Ru4Ir3RhCo6 (Pm) was studied in r²SCAN, where its net magnetic moment μ equals 0.92 μB/atom. Within r²SCAN+rVV10, CoSb2O3Br2 (P-1) (remark: not the ground state) is found to have a net magnetic moment μ of 0.38 μB/atom. Cu2NiCo(11-20) surface (P-6m2) (d_slab = 3.7 Å) was studied in HISS (remark: doubtful: the cells may be in different spin or electronic states, so their differences needn't come from the stated change), where its net magnetic moment μ equals 0.74 μB/atom. Within r²SCAN, a freestanding sheet of titanium trichloride (TiCl3) (C2/c) (N = 2 layers) is found to have a net magnetic moment μ of 0.25 μB/atom.